Calculated properties

Formula	Case	Theory	Remark	Harmonic wavenumber of the guest with the glass held still (highest mode) [cm-1]	Harmonic wavenumber of the guest with the glass held still (2nd highest mode) [cm-1]	Harmonic wavenumber of the guest with the glass held still (3rd highest mode) [cm-1]	Harmonic wavenumber of the guest with the glass held still (4th highest mode) [cm-1]	Harmonic wavenumber of the guest with the glass held still (5th highest mode) [cm-1]	Harmonic wavenumber of the guest with the glass held still (6th highest mode) [cm-1]
Si₄₄N₆₂H₂₆ model of a-SiN:H with 20% hydrogen content	one CH4 molecule, energetically preferred site in one glass model, centered 1.91 Å from the nearest atom of the unperturbed network, closest approach H–H at 1.91 Å, guest at rest	r2SCAN+rVV10	the glass is a bond-switching model	3170	3150	3130	3010	1580	1550